DFT results

SCAN predicts that W<sub>5</sub>Ru<sub>3</sub> in #65 has an average DOS within approximately ±0.2 eV of the Fermi level of 0.504 states/eV per atom.
DFT-PBEsol predicts that Ti4MoCu3 in P4/mmm (on the lattice of Ti4MoRu3) has an average DOS within approximately ±0.2 eV of the Fermi level of 1.051 states/eV per atom, a spin polarization near the Fermi level of 3.26 % and a largest local spin magnetic moment μ<sub>spin</sub> of 0.559 μ_B.
OFR2 gives Zr2Cu2GeSiAs2 in P-4m2 an average DOS within approximately ±0.2 eV of the Fermi level of 0.169 states/eV per atom.
LAK gives B11 TiAu in #129 an average DOS within approximately ±0.2 eV of the Fermi level of 0.480 states/eV per atom and an avg. Fermi velocity v<sub>F</sub> of 4.350 10⁵ m/s.
AM05 predicts that HfRe in #221 has an average DOS within approximately ±0.2 eV of the Fermi level of 0.710 states/eV per atom, an avg. Fermi velocity v<sub>F</sub> of 6.926 10⁵ m/s, a Voigt–Reuss–Hill shear modulus of 86.95 GPa, a Young's modulus (Voigt–Reuss–Hill average) of 230.9 GPa, an elastic constant C<sub>11</sub> of 347.9 GPa and an elastic constant C<sub>12</sub> of 161.4 GPa.
HSEsol+SOC predicts that AuPd<sub>2</sub>Sn in #156 (at the lattice parameters of AuAg<sub>2</sub>Sn) has an average DOS within approximately ±0.2 eV of the Fermi level of 0.416 states/eV per atom and an avg. Fermi velocity v<sub>F</sub> of 5.869 10⁵ m/s.
r²SCAN+SOC gives ScZrCu<sub>4</sub>Ga<sub>2</sub> in #187 an average DOS within approximately ±0.2 eV of the Fermi level of 0.401 states/eV per atom.
r²SCAN+SOC predicts that HfCuSi<sub>2</sub> in #129 (biaxially strained by -1.2% in the (001) plane) has an average DOS within approximately ±0.2 eV of the Fermi level of 0.350 states/eV per atom, an energy relative to the unstrained structure of 3.356 meV per atom and an average in-plane stress (tensile positive) of -3.178 GPa.
DFT-PBEsol predicts that HfNbC2 in R-3m (+1% biaxial strain in the (11-20) plane) (remark: doubtful: the average over energy may be far from the value at the Fermi level itself, and can even change the other way) has an average DOS within approximately ±0.2 eV of the Fermi level of 0.321 states/eV per atom.
DFT-r2SCAN predicts that La<sub>2</sub>Al<sub>3</sub>Sn in #25 has an average DOS within approximately ±0.2 eV of the Fermi level of 0.369 states/eV per atom, a Drude plasma energy ħω_p averaged over directions of 3.397 eV and a ρ<sub>0λ</sub> averaged over transport directions of 23.19 10⁻¹⁶ Ω m².
HSE12s gives MgRhAgGa in #216 an average DOS within approximately ±0.2 eV of the Fermi level of 0.369 states/eV per atom, an avg. Fermi velocity v<sub>F</sub> of 9.107 10⁵ m/s, a Voigt–Reuss–Hill shear modulus of 29.93 GPa, a Young's modulus (Voigt–Reuss–Hill average) of 83.00 GPa, an elastic constant C<sub>11</sub> of 134.9 GPa and an elastic constant C<sub>12</sub> of 115.7 GPa.
rSCAN predicts that TiTaW<sub>2</sub>Mo<sub>4</sub> in #123 has an average DOS within approximately ±0.2 eV of the Fermi level of 0.553 states/eV per atom.
DFT-r2SCAN gives In<sub>2</sub>Ga<sub>2</sub>N<sub>3</sub>As in #25 an average DOS within approximately ±0.2 eV of the Fermi level of 0.095 states/eV per atom.
LAK predicts that Pd4Se in P-421c has an average DOS within approximately ±0.2 eV of the Fermi level of 0.459 states/eV per atom.
vdW-DF2 gives BaSc<sub>2</sub>Ag<sub>3</sub> in #123 (at the lattice parameters of BaY<sub>2</sub>Ag<sub>3</sub>) an average DOS within approximately ±0.2 eV of the Fermi level of 1.110 states/eV per atom.
DFT-PBEsol predicts that CSi<sub>3</sub> in #10 has an average DOS within approximately ±0.2 eV of the Fermi level of 0.195 states/eV per atom.
DFT (LDA) gives Sc2ZrIn in Pmmm (remark: doubtful: the average over energy may be far from the value at the Fermi level itself, and can even change the other way) an average DOS within approximately ±0.2 eV of the Fermi level of 1.136 states/eV per atom.
N12 predicts that ZrTiAu8 in P4/m (remark: doubtful) has an average DOS within approximately ±0.2 eV of the Fermi level of 0.576 states/eV per atom.
PBEsol+SOC predicts that MgLaCu<sub>2</sub>Al in #119 has an average DOS within approximately ±0.2 eV of the Fermi level of 0.819 states/eV per atom.
WC gives TaTiW<sub>6</sub> in #123 (remark: doubtful) an average DOS within approximately ±0.2 eV of the Fermi level of 0.562 states/eV per atom.
DFT-PBEsol gives In3BNSb3 in R3m an average DOS within approximately ±0.2 eV of the Fermi level of 0.333 states/eV per atom.
HSE12s gives AlLaPtAu in R3m an average DOS within approximately ±0.2 eV of the Fermi level of 0.510 states/eV per atom and an avg. Fermi velocity v<sub>F</sub> of 6.520 10⁵ m/s.
AM05 predicts that TiV<sub>2</sub>Ru in #216 (pressure: 3 GPa) has an average DOS within approximately ±0.2 eV of the Fermi level of 1.106 states/eV per atom and an avg. Fermi velocity v<sub>F</sub> of 3.899 10⁵ m/s.
DFT (LDA) predicts that Cu4MnSe4 in I-42m (at 8 GPa) has an average DOS within approximately ±0.2 eV of the Fermi level of 0.331 states/eV per atom, a spin polarization near the Fermi level of 94.35 % and a largest local spin magnetic moment μ<sub>spin</sub> of 3.016 μ_B.
SOGGA gives W<sub>2</sub>MoPt in #123 an average DOS within approximately ±0.2 eV of the Fermi level of 0.777 states/eV per atom, a Drude plasma energy ħω_p averaged over directions of 7.509 eV, a ħω_p,ab of 7.619 eV, an intraband plasma energy for polarisation parallel to the c axis of 7.284 eV, a ρ<sub>0λ</sub> averaged over transport directions of 5.918 10⁻¹⁶ Ω m² and an ab-plane ρ × λ of 5.724 10⁻¹⁶ Ω m².
DFT (LDA) predicts that Sr3MgAg2 in P4/mmm has an average DOS within approximately ±0.2 eV of the Fermi level of 0.920 states/eV per atom.
BEEF-vdW predicts that TiCuZnIn in #216 (remark: doubtful: the average over energy may be far from the value at the Fermi level itself, and can even change the other way) has an average DOS within approximately ±0.2 eV of the Fermi level of 0.687 states/eV per atom.
WC gives Si<sub>4</sub>C<sub>3</sub>Ge in #215 (pressure: 16 GPa) an average DOS within approximately ±0.2 eV of the Fermi level of 0.168 states/eV per atom.
DFT (LDA) predicts that TaSiGe in #129 has an average DOS within approximately ±0.2 eV of the Fermi level of 0.410 states/eV per atom.
TM predicts that Rh<sub>5</sub>InAl<sub>4</sub> in #123 has an average DOS within approximately ±0.2 eV of the Fermi level of 0.276 states/eV per atom.
DFT-r2SCAN predicts that Sc<sub>3</sub>Co<sub>2</sub>Ga in #123 (-2.4% uniaxial strain parallel to [001]) has an average DOS within approximately ±0.2 eV of the Fermi level of 0.406 states/eV per atom, a spin polarization near the Fermi level of 39.20 %, a largest local spin magnetic moment μ<sub>spin</sub> of 1.336 μ_B and a uniaxial stress (+ tensile, − compressive) of -2.575 GPa.
HISS predicts that Ti4ZnInO2 in P-6m2 has an average DOS within approximately ±0.2 eV of the Fermi level of 0.430 states/eV per atom.